{"formula": "Si dangling-bond defect of the Si_2O≡Si type near the interface of HfO₂ on Si(001)", "case": "0.4 Å into the Si from interface 1, the upper (001) face of Si against HfO2, total charge 0, reaction: Si• + NH3 → Si-NH2 + H", "xc": "r2SCAN+rVV10", "remark": "one path at one site in one model; the bonds that change differ from those named; the released atom ends up bonded, not free; not checked against measurements", "transition-state energy relative to the isolated neutral dangling bond and gas-phase NH₃ [eV]": 0.31}
{"formula": "interfacial Si dangling bond (O₂Si back-bonds) at the Si(110)/SiO₂ interface", "case": "1.4 Å into the amorphous SiO2 from interface 1, total charge 0, reaction: Si• + NH3 → Si-NH2 + H", "xc": "LC-ωPBE", "remark": "one path at one site in one model; the bonds that change differ from those named; the released atom ends up bonded, not free; only one step of a longer route, starting from an intermediate; not checked against measurements", "transition-state energy relative to the isolated neutral dangling bond and gas-phase NH₃ [eV]": 0.57}